Crystal; Symmetry; Case; Method; Remark; Electronic density of states near the Fermi level (within about 0.2 eV) [states/eV per atom]
Rh2ZnSn4; R-3m; (10-11) surface, 11.1 Å film; DFT-r2SCAN; doubtful; 0.510